DFT results

crystal  case  theory  remark  dissociation energy at 0 K [eV]
gas-phase dissociation Si(OH)(OEt)3⁺ → Si(OH)(OEt)2⁺ + OEt  -  ωB97M-V//ωB97X-D3(BJ)  not checked against measurements; a structure keeps a stray imaginary mode  1.86
gas-phase dissociation SH(OEt)⁻ → SH⁻ + OEt  -  ωB97M-V//ωB97X-D3(BJ)  not checked against measurements; a structure keeps a stray imaginary mode  0.50
gas-phase dissociation AlMe2(NiPr2)⁻ → AlMe(NiPr2)⁻ + CH3  -  ωB97M-V//ωB97X-D3(BJ)  not checked against measurements; the ion is at best metastable  2.30
the gas-phase dissociation IrCp(CO)(NCMe)⁺ → IrCp(NCMe)⁺ + CO  NCMe: acetonitrile  ωB97M-V//ωB97X-D3(BJ)  not checked against measurements; far from the other functionals  2.25
gas-phase dissociation GaF3(SMe2)⁻ (in loosely held pieces) → GaF2(SMe2) + F⁻  -  ωB97M-V//ωB97X-D3(BJ)  not checked against measurements  3.27
gas-phase dissociation VCl3(NHMe)⁺ → VCl2(NHMe)⁺ + Cl  -  ωB97M-V//ωB97X-D3(BJ)  not checked against measurements; the double hybrid and the other functionals disagree; the ion is at best metastable  2.80
gas-phase fragmentation of the RhCl(CO)⁻ anion to Rh(CO)⁻ and atomic chlorine  -  ωB97M-V//ωB97X-D3(BJ)  not checked against measurements; unsure, as CCSD(T) disagrees  5.14
gas-phase fragmentation reaction [Mo(C<sub>4</sub>H<sub>6</sub>)(CO)<sub>2</sub>]⁺ → [CO]⁺ + Mo(C<sub>4</sub>H<sub>6</sub>)(CO)  ligand: butadiene  ωB97M-V//ωB97X-D3(BJ)  not checked against measurements; a ground state's spin is unsure  9.02
gas-phase dissociation ZnCl(OMe)⁺ → ZnCl + OCH3⁺ (rearranged)  -  ωB97M-V//ωB97X-D3(BJ)  not checked against measurements  0.88
the gas-phase dissociation IrMeF3⁺ → IrF3 + CH3⁺  -  ωB97M-V//ωB97X-D3(BJ)  not checked against measurements  2.20
the gas-phase dissociation HfCl2(OH)⁺ → HfCl2⁺ + OH  -  ωB97M-V//ωB97X-D3(BJ)  not checked against measurements  5.87
TeF<sub>2</sub>⁺ → TeF⁺ + F (gas phase)  -  ωB97M-V//ωB97X-D3(BJ)  not checked against measurements  3.56
gas-phase dissociation PCl2(OtBu)⁻ → PCl2 + OtBu⁻  -  ωB97M-V//ωB97X-D3(BJ)  not checked against measurements  2.86
gas-phase dissociation WOCl4(SMe2)⁻ → WOCl4⁻ + Me2S  -  ωB97M-V//ωB97X-D3(BJ)  not checked against measurements; far from the other functionals  0.46
gas-phase dissociation YCp3⁻ → YCp2⁻ + Cp  -  ωB97M-V//ωB97X-D3(BJ)  not checked against measurements; spin-contaminated; more diffuse functions might bind the anion more  4.11
the gas-phase dissociation ZnCl(Me-amd)⁻ → ZnCl + Me-amd⁻  Me-amd: N,N'-dimethylacetamidinato  ωB97M-V//ωB97X-D3(BJ)  not checked against measurements  2.10
gas-phase dissociation HfCl(OMe)3⁻ → HfCl(OMe)2⁻ + OCH3  -  ωB97M-V//ωB97X-D3(BJ)  not checked against measurements; the ion is at best metastable; a dipole-bound anion wouldn't show in this basis  4.25
gas-phase dissociation GaH3(OMe2)⁺ → GaH2(OMe2)⁺ + H  -  ωB97M-V//ωB97X-D3(BJ)  not checked against measurements  0.02
the gas-phase dissociation TaEtCl⁺ (rearranged) → TaCl⁺ + C2H5  -  ωB97M-V//ωB97X-D3(BJ)  not checked against measurements  3.75
Cl⁺ loss from the rearranged gas-phase CHClBr<sub>2</sub>⁺ ion to give CHBr<sub>2</sub>  -  ωB97M-V//ωB97X-D3(BJ)  not checked against measurements  6.05
gas-phase dissociation ClNO2⁻ (much stretched) → ClNO + O⁻  -  ωB97M-V//ωB97X-D3(BJ)  not checked against measurements  4.10
gas-phase dissociation HfCp(OH)⁺ → HfCp + OH⁺  -  ωB97M-V//ωB97X-D3(BJ)  not checked against measurements  12.62
gas-phase dissociation MgEt(NH2)⁺ → MgEt + NH2⁺  -  ωB97M-V//ωB97X-D3(BJ)  not checked against measurements  6.63
gas-phase SH elimination from SiCl(SH)⁻ yielding SiCl⁻  -  ωB97M-V//ωB97X-D3(BJ)  not checked against measurements  3.45
gas-phase dissociation Ta(NMe2)3⁻ → Ta(NMe2)2⁻ + NMe2  -  ωB97M-V//ωB97X-D3(BJ)  not checked against measurements; the ion is at best metastable  3.43
gas-phase reaction RuO<sub>2</sub>I<sub>2</sub>⁻ → RuOI<sub>2</sub> + O⁻  -  ωB97M-V//ωB97X-D3(BJ)  not checked against measurements; unsure, as CCSD(T) disagrees; a ground state's spin is unsure  5.80
gas-phase SiH<sub>3</sub> elimination from Si(SiH<sub>3</sub>)Cl<sub>2</sub>⁻ yielding SiCl<sub>2</sub>⁻  -  ωB97M-V//ωB97X-D3(BJ)  not checked against measurements  2.88
gas-phase dissociation SnMe3(NHtBu)⁺ → SnMe2(NHtBu)⁺ + CH3  -  ωB97M-V//ωB97X-D3(BJ)  not checked against measurements  1.50
the gas-phase dissociation CH2FCH2⁻ (in loosely held pieces) → C2H3F + H⁻  parent molecule: 2-fluoroethyl radical  ωB97M-V//ωB97X-D3(BJ)  not checked against measurements  2.40
gas-phase dissociation Ru(C2Me2)(CO)4⁺ → Ru(C2Me2)(CO)3⁺ + CO  C2Me2: 2-butyne  ωB97M-V//ωB97X-D3(BJ)  not checked against measurements; far from the other functionals  0.92
gas-phase dissociation AuMe(C2H4)⁺ → AuMe⁺ + C2H4  -  ωB97M-V//ωB97X-D3(BJ)  not checked against measurements  1.95
the gas-phase dissociation RhCp(CO)(NCMe)⁻ (rearranged) → RhCp(CO)⁻ + MeCN  NCMe: acetonitrile  ωB97M-V//ωB97X-D3(BJ)  not checked against measurements  0.35